At the HSE06 on r²SCAN geometries level, a Zn atom (bonded to 4 O at 1.86 to 2.18 Å) in underdense amorphous InGaZnO$_{4}$ of density 5.53 g/cm³ (melt-quench model no. 2, without defects) (remark: such values missed their lab check; a learned potential made the glass) shows a ⁶⁷Zn NQCC (C_Q) of -40.1 MHz.

At the DD-RSH-CAM level, H$_\text{i}$ in HfZrO$_{4}$ (P$\bar{1}$, triclinic) (alloy with ordered site occupancies) (remark: a lower state may be missing; this method missed its lab check) shows a transition level (−/+) above E$_{v}$ of 4.78 eV and a transition level (−/+) below E$_{c}$ of 1.73 eV.

According to rev-vdW-DF2, Al(N(CH3)2)2 adsorbed on Al-terminated θ-CuAl2(001) has a ΔWF on adsorption, 1.46 nm² per adsorbate of -0.74 eV and a highest harmonic vibrational frequency of the adsorbate of 2990 cm⁻¹.

According to r²SCAN on HSE06 geometries, the N$_\text{O}$-Cu$_\text{Zn}$ associate in wurtzite ZnO (P6$_{3}$mc, hexagonal) (charge 0, spin 1, about C1 symmetry, nucleus: O with 3 Zn at 1.97 to 1.98 Å and 1 Cu at 1.98 Å, 1.98 Å from the atom with the most spin) (remark: in a test radical the isotropic part was over 25% off the all-electron value) has an isotropic ¹⁷O hyperfine constant A$_{iso}$ of -17.7 MHz and a ¹⁷O anisotropic HFCC A$_{aniso}$ (A∥ = A$_{iso}$ + 2A_aniso) of -7.79 MHz.

According to HSE06 hybrid DFT, Ti$_\text{Hf}$ in monoclinic HfO$_{2}$ (charge -1, spin 1/2, about C1 symmetry, nucleus: O with 2 Hf at 2.00 to 2.09 Å and 1 Ti at 2.05 Å, 2.05 Å from the atom with the most spin) has an atomic p spin population ρ$_{p}$ (PAW sphere) of 0.001 electrons.

According to HSE06 on r²SCAN+rVV10 geometries, Pca21-phase HfO$_{2}$ doped with 3.12% La and 3.12% Sc (cation-site basis) and containing 1.56% compensating O vacancies (O-site basis) (stress-free boundary conditions, one quasirandom Hf$_{30}$LaScO$_{63}$ simulation cell, whole-cell polarization switching that swaps polar and spacer layers) (remark: not checked against measurements; may be too low, as this method's own top may lie elsewhere; another path to the same state is lower) has a polarization switching barrier of 49.5 meV per formula unit.

At the CCSD(T)//ωB97X-D3(BJ) level, the gas-phase ion-pair formation e⁻ + HfCpMe → HfCp⁺ + CH3⁻ + e⁻ (remark: not checked against measurements; a ground state's spin is unsure) shows a minimum energy thermochemically required for the reaction at 0 K of 9.06 eV.

At the RPBE on r²SCAN+rVV10 geometries level, Na adatom on free-standing 1L 1H-WSe$_{2}$ with a WSe6 nanopore (one W and all six Se bonded to it absent) (remark: the same calculation in r2SCAN+rVV10 missed its lab check; the empty opening is metastable) shows an E$_{ads}$ at the most favorable site, referenced to the isolated atom, positive for binding of 2.74 eV, a saddle-point energy for permeation relative to the free atom of -2.46 eV, a most favourable site energy, adatom on the perfect sheet taken as zero of -2.57 eV and a saddle-point energy for permeation through the sheet, relative to an adatom on the pristine sheet of -2.29 eV.

At the detailed balance with unit sticking on optB88-vdW//rev-vdW-DF2 level, Al(N(CH$_{3}$)$_{2}$)3 adspecies on the (110) surface of Al/Ir-terminated IrAl (remark: the same calculation in rev-vdW-DF2 missed its lab check on binding energies) shows a base-10 logarithm of the desorption rate constant in s⁻¹ at 200 °C of -13.5, a base-10 logarithm of the desorption rate constant in s⁻¹ at 300 °C of -7.8 and a base-10 logarithm of the desorption rate constant in s⁻¹ at 400 °C of -3.8.

According to transition-state theory on rev-vdW-DF2//r²SCAN+rVV10, the etch step (*Ge)2(*SiH)GeH + HF(g) + H2O(g) → (*Ge)2(*SiH)GeF + H2(g) + H2O(g) (HF replacing H, with H2O as the proton's relay) on Si$_{0.5}$Ge$_{0.5}$(100)-(2×1) slab with every dimer atom bonded to a single H (cell area 1.22 nm²) (remark: r2SCAN+rVV10 missed its lab check on barriers; one random arrangement of the alloy) has a base-10 logarithm of the forward rate constant in s⁻¹ at 25 °C, with the adsorbed state as the initial state of -7.5, a base-10 logarithm of the forward rate constant in s⁻¹ at 250 °C, with the adsorbed state as the initial state of 1.1 and a base-10 logarithm of the forward rate constant in s⁻¹ at 600 °C, with the adsorbed state as the initial state of 5.6.

At the r2SCAN meta-GGA level, the H$_\text{i}$-Va$_\text{C}$ associate in C (Fd$\bar{3}$m, cubic) (charge -1, C3v symmetry, local vibrational mode: the highest of 2, mainly a stretch of C-H) shows a proportion of the vibrational mode's kinetic energy localised on the hydrogen of the defect of 0.93, a kinetic energy distribution (KED) fraction for one carbon atom 1.07 Å from the defect's hydrogen of 0.07 and an angle between ⟨111⟩ and the displacement of the defect H atom of 0 degrees.

According to harmonic transition-state theory on optB88-vdW//rev-vdW-DF2, the reaction Ta(N(CH3)2)5* → Ta(N(CH3)2)4* + N(CH3)2* on N-terminated ε-TaN(10-11) (remark: the same calculation in rev-vdW-DF2 missed its lab check on barriers; no saddle, as the path falls straight to the products) has a log10 of the site-normalized backward rate constant in s⁻¹ at unit coverages, 300 °C of -10.0 and a log10 of the fraction of gas-phase collisions with the surface that lead to reaction at 300 °C of 0.0.

According to DFT (PBEsol), In-substituted wurtzite GaN (25% cation-site substitution) (zero external stress, random alloy modelled by one Ga$_{36}$In$_{12}$N$_{48}$ SQS) (remark: not checked against measurements) has a piezoelectrically stiffened longitudinal sound velocity along the c axis of 7.22 km/s.

According to DFT (PBEsol), wurtzite GaN with Mg on 12.5% of the cation sites and Ti on 12.5% of the cation sites (stress-free, one quasi-random Ga36Mg6Ti6N48 cell, single domain) (remark: not checked against measurements) has an elastic stiffness constant C$_{11}$ of 297 GPa, an elastic stiffness constant C$_{12}$ of 128 GPa, an elastic stiffness constant C$_{13}$ of 104 GPa, an elastic stiffness constant C$_{33}$ of 292 GPa and an elastic stiffness constant C$_{44}$ of 78 GPa.

According to CCSD(T)//ωB97X-D3(BJ), BH⁻ formation by electron attachment to gas-phase B(O)H with loss of a neutral oxygen atom (remark: not checked against measurements) has a minimum energy thermochemically required for the reaction at 0 K of 9.34 eV.

According to r²SCAN+rVV10, perovskite SrTiO3 with 6 Ca for Sr in 8 formula units (one quasi-random cell, stress-free, space group P42mc) (remark: not checked against measurements) has a maximum displacement of oxygen atoms from their ideal sites of 0.41 Å.